First-principles data

PBEsol run on ZnIn2 [I4/mcm], (101) facet, 4.2 Å thin film finished: density of states within about 0.2 eV of the Fermi level = 0.559 states/eV per atom
PBE run on δ-AuSn [P63/mmc], (10-10) surface, 3.8 Å film finished: density of states within about 0.2 eV of the Fermi level = 0.662 states/eV per atom
PBE run on NaCl-type lanthanum monotelluride finished: density of states within about 0.2 eV of the Fermi level = 0.708 states/eV per atom, mean Fermi velocity = 6.236 10⁵ m/s
r²SCAN+SOC run on ZrC (zirconium(IV) carbide), (110) film, approximately 8 Å thick finished: density of states within about 0.2 eV of the Fermi level = 0.392 states/eV per atom